Calculated properties

r2SCAN+rVV10 run on α-cristobalite SiO₂(101) slab bearing 4.9 single silanols (≡Si-OH) per square nanometer of surface, band of the bend of CH bonded to two C and Ir (the 4th highest in wavenumber of 8 such; one mode per cell) at the reacting site after the step O-H* + Ir(EtCp)(cod) → O-Ir(cod)* + EtCpH (cod = 1,5-cyclooctadiene), 1.6 nm² surface cell (remark: not checked against measurements; the product may have lower forms) finished: infrared intensity per cell for polarization perpendicular to the surface = 57 km/mol